Crystal & Space group & System & Theory & Remark & Result \\
\hline
tetragonal tribasic sodium phosphate & I-42m & at the lattice parameters of Ag$_3$PO$_4$ & DFT-r2SCAN & - & mean NN distance 1.849 Å; mean distance between the sodium site and the 4 closest atoms 2.341 Å \\
monoclinic ZnHgCd$_2$Se$_4$ & Pm & - & Stillinger-Weber (force field) & - & mean atomic volume 26.5 Å3/atom \\
cubic Rh$_{12}$V$_3$Ti & Im-3m & - & DFT-r2SCAN & - & DOS near E$_F$ (about ±0.4 eV) 0.664 states/eV per atom \\
cubic Hg$_3$La$_3$Sb$_4$ & I-43d & - & DFT-r2SCAN & - & mean atomic volume 29.0 Å3/atom \\
CaCoSb2 & P4/nmm & at 2 GPa & DFT (LDA) & - & net magnetic moment μ 0.13 μ_B/atom \\
triclinic C$_6$H$_{10}$N$_4$O & P-1 & under 1 GPa pressure & rVV10 & doubtful: the cell isn't fully relaxed & directionally averaged hole effective mass (harmonic mean) 3.883 m_0 \\
triclinic C$_{12}$H$_{12}$Cl$_4$N$_2$Pd & P-1 & - & DFT-PBEsol & - & average electron effective mass 0.99 m_0 \\
cubic Au$_4$MgCa & F-43m & - & r2SCAN-L & - & mean atomic volume 20.6 Å3/atom \\